DFT results

At the PBE0-D3(BJ) level, the gas-phase reaction NbF5(SMe2) → NbF5 + Me2S shows a Nb-S distance to the leaving ligand in the reactant of 2.733 Å, a total Wiberg-Mayer bond order to the leaving ligand of 0.36, a relaxed force constant of the bond that breaks of 72 N/m, a Bader charge on the leaving ligand in the reactant of 0.17 e and an electronic dissociation energy to unrelaxed fragments of 125 kJ/mol.